Simulation summary

a Fe₂Ni₃(100) slab [C2/m] (3.6 Å thin film) was studied in PBE, where its maximum atom-resolved spin moment equals 2.838 μB.